Q: What does PET-OMat-S (machine-learned potential) give for trigonal AlGa2B3N6 (space group No. 157)?
A: The formation energy per atom is -0.64 eV/atom.

Task: estimate the HSE06+D3(BJ) result for neutral interstitial S (S_{i}) in trigonal ZrSn3S7Se (space group No. 156) (36 atoms per supercell).
Answer: calculated largest energy gap near the Fermi level 0.877 eV and calculated ε(lowest unoccupied) − ε(highest occupied) 0.877 eV

Q: What does LDA give for the (100) surface of Y4Al2O (space group I4/mmm) (11.4 Å film)?
A: The mean density of states in a window of roughly ±0.2 eV centred on EF is 0.842 states/eV per atom.

Q: What does BEEF-vdW give for a (100)-oriented surface of tetragonal TiRuAgAl (space group No. 119) (7.5-Å-thick slab)?
A: The mean density of states in a window of roughly ±0.2 eV centred on EF is 0.580 states/eV per atom.

Task: estimate the PBEsol result for a (100)-oriented surface of monoclinic Ti2Nb3Ru5 (space group No. 12) (6.5-Å-thick slab).
Answer: work function Φ 3.96 eV

Q: What does PET-OMAD-S (machine-learned potential) give for a (110)-oriented surface of tetragonal ZrWO4 (space group No. 141) (3.5-Å-thick slab)?
A: The surface energy σ is 1.03 J m⁻².

Task: estimate the HISS result for orthorhombic Cd3HgSe4 (space group No. 31).
Answer: calculated bandgap energy 1.47 eV

Task: estimate the PBEsol result for monoclinic SrScAgTe3 (space group No. 11).
Answer: calculated largest energy gap near the Fermi level 0.245 eV and calculated ε(lowest unoccupied) − ε(highest occupied) 0.245 eV

Task: estimate the LDA result for a (001)-oriented surface of cubic V2Al3 (space group No. 213) (10.0-Å-thick slab).
Answer: mean density of states in a window of roughly ±0.2 eV centred on EF 0.833 states/eV per atom

Task: estimate the r2SCAN+rVV10 result for neutral interstitial Cs (Cs_{i}) in monoclinic CsCaMnCl6 (space group No. 5) (27 atoms per supercell).
Answer: net spin magnetic moment per cell 13 Bohr magnetons and maximum site-projected spin moment 4.569 Bohr magnetons

Q: What does PBEsol give for In2Al3Sb5 (space group Imm2)?
A: The formation energy per atom is -0.10 eV/atom.

Task: estimate the PET-OMat-S (machine-learned potential) result for Sb substituting for Se in wurtzite MgSe (space group P63mc) (1 in 24).
Answer: substitution energy 2.99 eV

Q: What does vdW-DF-cx give for a substitutional As impurity at the N site (As_{N}) (next to 1 Ge and 3 Si) in orthorhombic ZrGe2Si3N8 (space group No. 44) (1 out of 16) (remark: doubtful: it includes the strain energy of another functional's geometry)?
A: The substitution energy is 3.82 eV.

Task: estimate the HSE06 result for UNi2P2 (space group I4/mmm).
Answer: mean density of states in a window of roughly ±0.2 eV centred on EF 0.338 states/eV per atom, spin polarisation of the electronic states near the Fermi level 21.84 % and maximum site-projected spin moment 2.037 Bohr magnetons

Q: What does HSE06 give for a (001)-oriented surface of orthorhombic LuFeO3 (space group No. 62) (10.1-Å-thick slab)?
A: The avg. NN distance rNN is 2.001 Å, the slab thickness between the outermost nuclei is 9.551 Å and the minimum atomic pair distance r_min is 1.871 Å.

Task: estimate the r2SCAN+rVV10 result for a neutral Ag vacancy (V_{Ag}) (next to 12 Ag) in cubic CrAg7 (space group No. 225) (32 atoms per supercell).
Answer: mean density of states in a window of roughly ±0.4 eV centred on EF 0.286 states/eV per atom, spin polarisation of the electronic states near the Fermi level -5.49 %, net spin magnetic moment per cell 18.42 Bohr magnetons and maximum site-projected spin moment 4.182 Bohr magnetons

Q: What does mBEEF give for monoclinic In3Al3N5As (space group No. 8)?
A: The mean density of states in a window of roughly ±0.4 eV centred on EF is 0.074 states/eV per atom.

Q: What does ωB97X give for tetragonal Tl2HgSiTe4 (space group No. 121)?
A: The calculated bandgap energy is 4.79 eV.

Q: What does PBEsol give for monoclinic Ta5Mo (space group No. 12)?
A: The bulk modulus B0 is 217 GPa.

Q: What does r2SCAN give for a substitutional Pt impurity at the Co site (Pt_{Co}) in orthorhombic LaCoIr (space group No. 74) (Pt doping level: 25%)?
A: The lattice parameter a is 5.245 Å, the b-axis lattice constant is 5.476 Å, the lattice parameter c is 7.497 Å, the average bond length at the dopant site (6 nearest neighbors) is 2.712 Å and the volumetric strain based on volume per atom is 2.944 %.

Task: estimate the r2SCAN+D3(BJ) result for a substitutional In impurity at the Cu site (In_{Cu}) (site 1 of 2) in orthorhombic Cu2ZnSnO4 (space group No. 25) (1 out of 8).
Answer: substitution energy -1.53 eV

Q: What does HISS give for monoclinic SbGaS2Te (space group No. 9) (remark: doubtful)?
A: The conduction-band effective mass is 0.64 m0.

Q: What does PBEsol give for hexagonal Sr2NiCuP2 (space group No. 187)?
A: The average volume per atom is 19.7 Å³/atom.

Q: What does r2SCAN give for the (100) surface of Ti4MoN4 (space group I4/m) (6.6 Å film)?
A: The mean density of states in a window of roughly ±0.2 eV centred on EF is 0.589 states/eV per atom.